Simulation summary

## gallium phosphide, point defect F<sub>i</sub>, q = -1
DFT-HSE06 results
fluorine–gallium distance for the 4 closest gallium neighbors: 2.26 Å
F–Ga stretching force constant for the 4 nearest Ga neighbors: -0.5 eV/Å²
fluorine–phosphorus distance for the 6 closest phosphorus neighbors: 2.81 Å
F–P stretching force constant for the 6 nearest P neighbors: 2.2 eV/Å²